Simulation summary

DFT (r2SCAN) predicts that Zr5Ir3 in P63/mcm, #193 has a percent expansion of the a axis for 1% volume expansion of 0.26 and a relative change in cell parameter c (%) for a relative volume change of 1% of 0.48.
DFT (r2SCAN) predicts that PdGa5 in I4/mcm, #140 has a percent expansion of the a axis for 1% volume expansion of 0.42 and a relative change in cell parameter c (%) for a relative volume change of 1% of 0.16.